Within DFT (r2SCAN), an Ag-on-Zn substitution (AgZn) in chalcopyrite ZnSnSb2 (on 1 of 8 sublattice sites) is found to have an a-axis length of 6.308 angstrom, a cell parameter along the c axis of 12.75 angstrom, a ⟨d⟩ from the doped site to its 4 NNs of 2.692 angstrom and a volume change per atom of 0.365 %.